Simulation summary

According to r2SCAN+rVV10, a shorted capacitor of polar (Pca21) Hf0.5Zr0.5O2 (001) between Mo(110) electrodes (8 cation planes thick, ordered alloy, bcc Mo strained to fit the film, abrupt single-domain model, polarization counted from cubic fluorite, with 1/2 O added and 1/2 H added for each outermost cation at its top interface, polarized away from the top interface, at the interface that the polarization points away from) (remark: not checked against measurements) has a density of atomic contacts across the interface between film-side Zr and electrode-side Mo of 10.1 per nm², a shortest Zr(film)–Mo(electrode) distance of 3.15 Å, a mean separation of film Zr and electrode Mo atoms in contact across the interface of 3.53 Å, a density of atomic contacts across the interface between film-side Hf and electrode-side Mo of 10.1 per nm², a shortest Hf(film)–Mo(electrode) distance of 3.16 Å and a mean separation of film Hf and electrode Mo atoms in contact across the interface of 3.47 Å.